DFT results

NaSrBi, (10-10) film, about 7 Å thick (on the ordered crystal's own axes), with Ca for the outermost Sr / DFT-r2SCAN / E_vac − E_VBM: 3.57 eV
Cd2SSe (space group I-42d) / DFT-HSE06 / computed width of the largest electronic gap close to EF: 1.744 eV / computed gap between the highest occupied and lowest unoccupied levels: 1.744 eV
BaSr₂ReO₆ (barium strontium rhenium oxide) (space group I4/m, no. 87) / DFT-r2SCAN / total magnetic moment per atom: 0.10 μB per atom
SnAs (tin arsenide), P_As in a sheet, substituted fraction x = 1/18 / PET-OMAD-S (machine-learned potential) / substitution energy: 0.15 eV
AuCd-type MoPt (110) surface, t_film = 4.6 Å / HSEsol / computed electronic band gap: 0.00 eV
CGeY₃ (space group Pm-3m, no. 221) / DFT-PBEsol / bulk modulus B: 88 GPa
MgNiSn₂ intermetallic (space group Cmmm, no. 65), (100) facet, t_film = 11.5 Å / HSE12s / computed electronic band gap: 0.00 eV
SrOs2O6 (space group P-31m) / DFT-r2SCAN / computed electronic band gap: 0.00 eV